[r2SCAN+rVV10] BaAu2SnSe4 (space group I222, No. 23): me* along a = 0.35 m0, electron effective mass along c = 0.51 m0, effective mass of electrons along the crystallographic b axis = 0.53 m0
[DFT (r2SCAN)] SrMgH4 (space group Cmc21): me* along a = 0.73 m0, effective mass of electrons along the crystallographic b axis = 0.91 m0, electron effective mass along c = 1.4 m0